Simulation summary

Formula; Symmetry; Theory; Remark; Highest zone-center phonon [cm⁻¹]
SnCu2SeS2; C2/m; PET-OMat-S (machine-learned potential); "doubtful: it relaxed to a cell whose proportions differ from the given one's by over 8%; without LO-TO splitting"; 334